Calculations on As-doped 2H-MoTe2 (P63/mmc, 6.25% of Te sites substituted, 1.6×10²¹ cm⁻³) (bulk layered structure, periodically repeated neutral impurities, r2SCAN+rVV10 lattice of the pure host, spin-orbit coupling not included) with r2SCAN on r2SCAN+rVV10 geometries (remark: not checked against measurements; its carriers are neither clearly free nor bound) yield an EC,K − E_CBM (undoped host) of 0.139 eV, a change upon doping in the energy offset of the K conduction valley from the CBM of -0.066 eV and a depth of the K valence valley below the VBM, undoped host of 0.071 eV.
Calculations on Ge-doped 2H-MoS2 (P63/mmc) with 2.08% of S sites substituted (7.7×10²⁰ cm⁻³) (bulk layered structure, periodically repeated neutral impurities, r2SCAN+rVV10 lattice of the pure host, spin-orbit coupling not included) with r2SCAN on r2SCAN+rVV10 geometries (remark: not checked against measurements) yield an EC,K − E_CBM (undoped host) of 0.065 eV and a change upon doping in the energy offset of the K conduction valley from the CBM of 0.036 eV.